Simulation summary

Calculations on the dissociation of adsorbed C2 into 2 C adatoms on Al-terminated Al3Ti(110) with RPBE//rev-vdW-DF2 (remark: not checked against measurements) yield a reaction energy at infinite separation of the adsorbed species of 0.84 eV.